First-principles data

Task: estimate the r2SCAN result for Rh2Y3 [P-3m1].
Answer: electrons per atom (filled shells, Y 4d) 2.0, band centre from the Fermi level (filled shells, Y 4d) -2.01 eV, electrons per atom (filled shells, Rh 4d) 8.4 and band centre from the Fermi level (filled shells, Rh 4d) -2.44 eV

Q: What does r2SCAN give for SnNiSrAs [Cmcm]?
A: The electrons per atom (filled shells, Ni 3d) is 9.0, the band centre from the Fermi level (filled shells, Ni 3d) is -1.97 eV, the electrons per atom (filled shells, Sn 5s) is 1.5, the band centre from the Fermi level (filled shells, Sn 5s) is -7.71 eV, the electrons per atom (filled shells, Sn 5p) is 3.1 and the band centre from the Fermi level (filled shells, Sn 5p) is -3.14 eV.

Q: What does r2SCAN give for L12 Ir3Hf?
A: The electrons per atom (filled shells, Hf 5d) is 3.1, the band centre from the Fermi level (filled shells, Hf 5d) is -3.28 eV, the electrons per atom (filled shells, Ir 5d) is 7.9 and the band centre from the Fermi level (filled shells, Ir 5d) is -3.03 eV.

Task: estimate the r2SCAN result for KV2O13I3 [Ima2].
Answer: electrons per atom (filled shells, O 2p) 4.9 and band centre from the valence band top (filled shells, O 2p) -2.44 eV

Q: What does r2SCAN give for CaCr2Al9 [P6/mmm]?
A: The electrons per atom (filled shells, Cr 3d) is 5.4, the band centre from the Fermi level (filled shells, Cr 3d) is -1.96 eV, the electrons per atom (filled shells, Al 3p) is 2.2 and the band centre from the Fermi level (filled shells, Al 3p) is -3.80 eV.

Task: estimate the r2SCAN result for In3Ni2La4 [P2/m].
Answer: electrons per atom (filled shells, La 5d) 2.2, band centre from the Fermi level (filled shells, La 5d) -1.96 eV, electrons per atom (filled shells, La 4f) 0.2, band centre from the Fermi level (filled shells, La 4f) -1.37 eV, electrons per atom (filled shells, Ni 3d) 8.8 and band centre from the Fermi level (filled shells, Ni 3d) -2.01 eV

Q: What does r2SCAN give for GaPdNiBa [R3m]?
A: The electrons per atom (filled shells, Ba 5p) is 6.0, the band centre from the Fermi level (filled shells, Ba 5p) is -13.91 eV, the electrons per atom (filled shells, Ni 3d) is 9.0, the band centre from the Fermi level (filled shells, Ni 3d) is -1.49 eV, the electrons per atom (filled shells, Pd 4d) is 9.4 and the band centre from the Fermi level (filled shells, Pd 4d) is -3.40 eV.

Task: estimate the r2SCAN result for Ni2Pt6Au [C2/m].
Answer: electrons per atom (filled shells, Ni 3d) 8.6, band centre from the Fermi level (filled shells, Ni 3d) -2.58 eV, electrons per atom (filled shells, Pt 5d) 9.0, band centre from the Fermi level (filled shells, Pt 5d) -3.38 eV, electrons per atom (filled shells, Au 5d) 9.7 and band centre from the Fermi level (filled shells, Au 5d) -4.58 eV

Task: estimate the r2SCAN result for SnInAg2 [P4/mmm].
Answer: electrons per atom (filled shells, Ag 4d) 9.8, band centre from the Fermi level (filled shells, Ag 4d) -5.15 eV, electrons per atom (filled shells, In 5s) 1.3, band centre from the Fermi level (filled shells, In 5s) -5.47 eV, electrons per atom (filled shells, In 5p) 2.2 and band centre from the Fermi level (filled shells, In 5p) -3.87 eV

Task: estimate the r2SCAN result for LaFe3Si2 [P63/mmc].
Answer: electrons per atom (filled shells, La 5d) 2.3, band centre from the Fermi level (filled shells, La 5d) -2.12 eV, electrons per atom (filled shells, La 4f) 0.2, band centre from the Fermi level (filled shells, La 4f) -1.59 eV, electrons per atom (filled shells, Fe 3d) 6.8 and band centre from the Fermi level (filled shells, Fe 3d) -2.52 eV

Task: estimate the r2SCAN+rVV10 result for HgMgCaCl6 [P-31c].
Answer: electrons per atom (filled shells, Hg 5d) 10, band centre from the valence band top (filled shells, Hg 5d) -4.96 eV, electrons per atom (filled shells, Cl 3p) 5.7 and band centre from the valence band top (filled shells, Cl 3p) -1.54 eV

Q: What does r2SCAN+rVV10 give for VCuP2S6 [P1]?
A: The electrons per atom (filled shells, Cu 3d) is 9.7, the band centre from the valence band top (filled shells, Cu 3d) is -1.72 eV, the electrons per atom (filled shells, V 3d) is 3.6, the band centre from the valence band top (filled shells, V 3d) is -1.71 eV, the electrons per atom (filled shells, P 3p) is 2.9 and the electrons per atom (filled shells, S 3p) is 4.6.